Simulation summary

- AsSeCl, neutral Cl-site vacancy (V(Cl)) in a sheet, cell size N_atoms = 36: PBEsol (remark: doubtful) E_vac − E_VBM 4.63 eV
- cesium hexabromotungstate(IV) in Fm-3m, cubic, (111) face, t_film = 12.2 Å: LDA+SOC (remark: doubtful: it includes the strain energy of another functional's geometry) surface energy γ 0.13 J/m²
- (100)-oriented Ti6MoCu surface in I4/mmm, tetragonal, t_film = 8.6 Å: MACE-MPA-0 (machine-learned potential) surface energy γ 1.76 J/m²
- Cs2K2Zn4SbP3 in Cm: PBEsol formation energy per atom -0.38 eV/atom
- (110)-oriented Ge2STe surface in P21/m, monoclinic, t_film = 6.6 Å: r²SCAN electron affinity (EA) 3.90 eV
- Co2Cu2Al in R-3m, rhombohedral, substitutional Ga impurity at the Al site (Ga(Al)), substitution level 1/7: vdW-DF2 (remark: doubtful: the cells may be in different spin or electronic states, so their differences needn't come from the stated change) mean density of states in a window of roughly ±0.4 eV centred on EF 0.931 states/eV per atom, total spin moment ms of the cell 13.01 Bohr magnetons
- MgAl2Se4 in P-42m, tetragonal, neutral Mg-site vacancy (V(Mg)), cell size N_atoms = 28: r²SCAN total spin moment ms of the cell 2 Bohr magnetons, maximum spin magnetic moment on a single atom 0.307 Bohr magnetons
- TaV2N in C2/m, monoclinic: PBEsol lattice parameter a 7.925 Å, lattice parameter b 4.362 Å, c-axis length 2.821 Å, ρ 10.18 g/cc, mean nearest-neighbour distance 1.998 Å, conventional unit cell angle β 96.60 degrees